DFT results

amorphous oxide with a metal composition of In:Ga:Zn = 1:1:2, In atom (with a share of the trapped electrons; neighbours O at 2.13, 2.18, 2.22 and 2.25 Å; nearest metal Ga at 2.86 Å; 1.76 Å from the defect) at an O vacancy (charge 0; the missing O was bonded to 1 In, 1 Ga and 1 Zn; nearest metals Ga at 1.4 Å, In at 1.8 Å, Zn at 2.4 Å, Zn at 3.2 Å and Zn at 3.3 Å) / r²SCAN (remark: such values missed their lab check, which had only other elements; a learned potential made the glass) / indium-115 quadrupolar coupling C_Q: 333 MHz / EFG asymmetry parameter η: 0.22
amorphous In-Zn mixed oxide with a molar In-to-Zn ratio of 1:1, In atom (bonded to 5 O; 2.82 Å from the defect) at interstitial H (charge -1; as a hydroxyl; nearest metals Zn at 2.3 Å, In at 2.5 Å, In at 2.6 Å, In at 2.8 Å and In at 2.8 Å) / HSE06 on r2SCAN geometries (remark: such values missed their lab check, which had only other elements; a learned potential made the glass; metals trap two of the electrons, and in HSE06 such forms are almost never as stable as charge +1; includes a lasting rearrangement of the glass) / indium-115 quadrupolar coupling C_Q: 260 MHz
amorphous In-Ga mixed oxide with a molar In-to-Ga ratio of 1:1, In atom (bonded to 4 O; to 5 O without the defect; 1.98 Å from the defect) at an O vacancy (charge 0; the missing O was bonded to 3 In; nearest metals In at 1.8 Å, In at 2.0 Å, In at 2.0 Å, Ga at 3.2 Å and In at 3.6 Å) / r²SCAN (remark: such values missed their lab check, which had only other elements; a learned potential made the glass) / indium-115 quadrupolar coupling C_Q: 219 MHz / EFG asymmetry parameter η: 0.76
amorphous In-Ga mixed oxide with a molar In-to-Ga ratio of 2:1, In atom (neighbours O at 2.11, 2.20, 2.22, 2.22 and 2.32 Å; H at 1.94 Å; nearest metal Ga at 3.06 Å; 1.94 Å from the defect) at an O vacancy holding one H (charge +1; as H on metal; the missing O was bonded to 3 In and 1 Ga; nearest metals In at 2.1 Å, Ga at 2.1 Å, In at 2.4 Å, In at 2.6 Å and In at 3.3 Å) / r²SCAN (remark: such values missed their lab check, which had only other elements; a learned potential made the glass; the sign means little, as η is near 1) / indium-115 quadrupolar coupling C_Q: -111 MHz / EFG asymmetry parameter η: 0.92
reduced-density amorphous InGaZnO4 (ρ = 5.24 g cm⁻³), In atom (bonded to 5 O; 3.33 Å from the defect) at interstitial H (charge -1; as a hydroxyl; nearest metals Ga at 2.4 Å, Zn at 2.8 Å, In at 2.9 Å, Ga at 3.0 Å and Ga at 3.2 Å) / r²SCAN (remark: such values missed their lab check, which had only other elements; a learned potential made the glass; it may ionize in a larger cell; metals trap two of the electrons, and in HSE06 such forms are almost never as stable as charge +1; includes a lasting rearrangement of the glass) / indium-115 quadrupolar coupling C_Q: 208 MHz / EFG asymmetry parameter η: 0.47
amorphous oxide with a metal composition of In:Ga:Zn = 4:2:3, In atom (bonded to 5 O; 3.76 Å from the defect) at an O vacancy holding two H (charge +2; as one H on metal and a hydroxyl; the missing O was bonded to 4 In; nearest metals In at 2.1 Å, In at 2.3 Å, In at 2.6 Å, In at 2.6 Å and In at 3.3 Å) / r²SCAN (remark: such values missed their lab check, which had only other elements; a learned potential made the glass) / indium-115 quadrupolar coupling C_Q: -258 MHz / EFG asymmetry parameter η: 0.65
amorphous oxide with a metal composition of In:Ga:Zn = 10:1:1, In atom (bonded to 6 O; to 7 O without the defect; 2.63 Å from the defect) at an O vacancy holding one H (charge +1; as H on metal; the missing O was bonded to 4 In; nearest metals In at 2.0 Å, In at 2.3 Å, In at 2.6 Å, In at 2.7 Å and Ga at 3.4 Å) / r²SCAN (remark: such values missed their lab check, which had only other elements; a learned potential made the glass) / indium-115 quadrupolar coupling C_Q: -155 MHz / EFG asymmetry parameter η: 0.77
amorphous oxide with a metal composition of In:Ga:Zn = 3:1:2, In atom (bonded to 5 O; 2.90 Å from the defect) at interstitial H (charge +1; as a hydroxyl; nearest metals Zn at 2.5 Å, Ga at 2.5 Å, In at 2.6 Å, In at 2.8 Å and In at 2.9 Å) / r²SCAN (remark: such values missed their lab check, which had only other elements; a learned potential made the glass) / indium-115 quadrupolar coupling C_Q: -314 MHz / EFG asymmetry parameter η: 0.46